KNaO₅SmTa (#129) by r²SCAN → K/G 2.03, longitudinal sound velocity 4.92 km/s, transverse elastic wave velocity vt 2.69 km/s, Debye velocity 2.99 km/s, Debye temperature TD 363 K, glass limit of κ_lat 0.95 W/(m·K)
CsPaOS2 (P21/m) by r²SCAN+rVV10 → average volume per atom 29.4 Å³ per atom
Ba₂S₄Zr (#62) by r²SCAN + SOC → spin-orbit-induced spin splitting in the valence band 0.00 meV, spin-splitting coefficient αVB 0.00 eV Å, conduction-band spin splitting 0.00 meV, conduction-band spin-splitting coefficient α 0.00 eV Å
LaRuRh2B (P4/mmm), 99Ru Mössbauer spectrum by r²SCAN → isomer shift at Ru nuclei with respect to a metallic Ru absorber -0.42 mm/s, Ru quadrupole coupling constant -0.74 mm/s, Vzz at the Ru nucleus -9.52 ×10²¹ V/m², ηQ(Ru) 0.00
Au₂BaO₂ (#141) by r²SCAN → formation enthalpy -1.27 eV atom⁻¹
CuFeO₆Pb₂Sr₂ (#26) by r²SCAN+U → electron effective mass along c 0.67 m_0, me* along a 0.93 m_0, electron effective mass along b 1.0 m_0
GaMg₂Rh₂ (#127) by r²SCAN → average volume per atom 16.4 Å³ per atom
B₂CSc (#55) by r²SCAN → elastic constant C11 510 GPa, elastic constant C12 137 GPa, elastic constant C13 47.3 GPa, elastic constant C22 638 GPa, elastic constant C23 48.6 GPa, elastic constant C33 308 GPa
NiP₂Zr (#62) by r²SCAN → real part of the dielectric constant at a wavelength of 633 nm 3.9, imaginary part of the dielectric function at 633 nm 19
BaMg₂Sn₂ (#139), 119Sn Mössbauer resonance by r²SCAN → Sn isomer shift relative to CaSnO₃ or SnO₂ 1.89 mm/s, quadrupole splitting (QS) at the Sn site -1.51 mm/s, Vzz at the Sn nucleus 18.2 ×10²¹ V/m², ηQ(Sn) 0.00
F₆LiRb₂Y (#225) by HSE → calculated lowest direct bandgap 9.35 eV, calculated Eg^SOC 9.34 eV
CaS₂Y (#194) by r²SCAN → distance between the nearest yttrium and sulfur atoms 2.77 Å, distance between the nearest calcium and sulfur atoms 2.85 Å
AgBaInP₂ (#12) by r²SCAN+rVV10 (remark: elastically unstable) → density 5.36 g cm⁻³
B₂FeMn (#31) by r²SCAN → Mn 3d PDOS at EF (states/eV/Mn atom) 0.64, Fe 3d PDOS at EF (states/eV/Fe atom) 0.75, B 2p PDOS at EF (states/eV/B atom) 0.11
C₂₂H₂₈Ag₂N₄O₁₀S₂ (#2) by r²SCAN+rVV10 → average volume per atom 9.7 Å³ per atom
alpha-ThSi2-type ytterbium disilicide by r²SCAN → mean net atomic charge of Yb from Bader analysis 1.37 e, mean net atomic charge of Si from Bader analysis -0.69 e
FO₂SbSr (#11) by r²SCAN → distance between the nearest antimony and oxygen atoms 1.92 Å, distance between the nearest strontium and fluorine atoms 2.42 Å
Ag₂GeTe₃ (#44) by r²SCAN+rVV10 → Te 5s-band center vs. EF (occupied states) -11.46 eV, Te 5p electron count per atom (filled states) 4.4, Te 5p-band center vs. EF (occupied states) -2.90 eV
CsF₅Ru (#15) by r²SCAN → electron effective mass along c 23 m_0
B₂CsH₈K (#166) by r²SCAN → calculated Eg 6.15 eV
Al₅Ni₂V (#139) by r²SCAN → N(EF) 0.36 per eV per atom
AuBe5-type Pt₅U by r²SCAN → calculated Eg 0.00 eV; vs expt.: band gap 0 eV (AuBe5 type, C15b, a metal, no gap)
gallium vanadate (#12) by HSE → calculated Eg 3.71 eV
BaSrNi3 (P3m1) by r²SCAN+rVV10 → average Bader volume of Ba 37.9 Å³, average Bader volume of Sr 38.7 Å³, average Bader volume of Ni 17.2 Å³